Rb<sub>3</sub>KBa<sub>4</sub>Ti<sub>4</sub>Nb<sub>4</sub>O<sub>24</sub> [R3m] by HSE06 => calculated band gap with spin-orbit coupling 3.85 eV
AsS<sub>2</sub> [P2<sub>1</sub>] by HSE06 => calculated least direct gap 2.06 eV, calculated band gap with spin-orbit coupling 2.05 eV